Computed values

[r2SCAN + transition-state theory with r2SCAN vibrations] Ru surface vacancy on CsCl-structured RuSi(110) with mixed Ru–Si termination, ideal cut (remark: this method missed its lab check on pure metals' adatoms): log₁₀(D_⊥ / cm² s⁻¹) of the defect at 300 °C, perpendicular to [001] = -29.6, lg(δD) for surface mass transport, δD in cm³/s, T = 100 °C, across [001], stoichiometric crystal = -55.7, lg(δD) for surface mass transport, δD in cm³/s, T = 300 °C, across [001], stoichiometric crystal = -39.4, lg(δD) for surface mass transport, δD in cm³/s, T = 400 °C, across [001], stoichiometric crystal = -34.8
[r2SCAN + transition-state theory with r2SCAN vibrations] Rh2Si (Pnma), Rh vacancy (remark: this method missed its lab check on diffusion in compounds): log₁₀ of the defect's own diffusivity parallel to a (cm²/s, not multiplied by defect concentration) at 300 °C = -14.8
[PBEsol + transition-state theory with r2SCAN vibrations] Si adatom on Si/Ti-terminated C54 TiSi2(100), ideal cut, with a the shortest axis and c the longest (remark: the same calculation in r2SCAN missed its lab check on pure metals' adatoms; a lower path may exist; this ideal face wouldn't be stable in equilibrium; the path runs obliquely to this direction): lg D_defect (D in cm²/s, 300 °C, along [01̄1]) = -12.2
[r2SCAN + transition-state theory with r2SCAN vibrations] Zr adatom on the Si-terminated C49 ZrSi₂(021) surface, ideal cut (remark: this method missed its lab check on pure metals' adatoms; a lower path may exist; a lower form of the defect may exist; uses lower magnetic states in which it wasn't relaxed; another, rearranged cut of this plane is lower; this ideal face wouldn't be stable in equilibrium): log₁₀(D_⊥ / cm² s⁻¹) of the defect at 300 °C, perpendicular to [100] = -16.8, lg(δD) for surface mass transport, δD in cm³/s, T = 100 °C, across [100], stoichiometric crystal = -59.5, lg(δD) for surface mass transport, δD in cm³/s, T = 300 °C, across [100], stoichiometric crystal = -41.9, lg(δD) for surface mass transport, δD in cm³/s, T = 400 °C, across [100], stoichiometric crystal = -37.1
[RPBE + transition-state theory with r2SCAN vibrations] adatom of scandium on the (100)-oriented surface of CsCl-type ScAl terminated by aluminum atoms, ideal cut, lowest-energy termination (remark: the same calculation in r2SCAN missed its lab check on pure metals' adatoms; its lowest form is Sc on Al's site plus Al adatom; uses lower magnetic states in which it wasn't relaxed): log10 of the defect diffusion coefficient in cm²/s at 300 °C = -9.2, lg(δD) for surface mass transport, δD in cm³/s, T = 100 °C, stoichiometric crystal = -26.6, lg(δD) for surface mass transport, δD in cm³/s, T = 300 °C, stoichiometric crystal = -20.7, lg(δD) for surface mass transport, δD in cm³/s, T = 400 °C, stoichiometric crystal = -19.0
[RPBE + transition-state theory with r2SCAN vibrations] CuAl₂ (I4/mcm), V_{Cu} center (remark: the same calculation in r2SCAN missed its lab check on diffusion in compounds): log10 of the defect diffusivity in the basal plane in cm²/s at 300 °C = -11.5
[PBEsol + transition-state theory with r2SCAN vibrations] the Al vacancy on Al-terminated D023 Al3Zr(001), ideal cut, lowest-energy termination (remark: the same calculation in r2SCAN missed its lab check on pure metals' adatoms; this ideal face wouldn't be stable in equilibrium): log10 of the defect diffusion coefficient in cm²/s at 300 °C = -6.1, lg(δD) for surface mass transport, δD in cm³/s, T = 100 °C, stoichiometric crystal = -21.8, lg(δD) for surface mass transport, δD in cm³/s, T = 300 °C, stoichiometric crystal = -17.8, lg(δD) for surface mass transport, δD in cm³/s, T = 400 °C, stoichiometric crystal = -16.7
[r2SCAN + transition-state theory with r2SCAN vibrations] Al₂Ti (Cmmm), Tiᵢ center, with the a axis shorter than b (remark: this method missed its lab check on diffusion in compounds; a lower path may exist; may not be converged with the cell's size; uses lower magnetic states in which it wasn't relaxed): log₁₀ of the defect's own diffusivity parallel to c (cm²/s, not multiplied by defect concentration) at 300 °C = -13.4